First-principles data

Q: What does HSE06 give for SrCa₂PbO (No. 123) (remark: doubtful: it includes the strain energy of another functional's geometry)?
A: The energy of mixing from Sr3PbO and Ca3PbO in the Pm-3m structure is 23.89 meV/atom.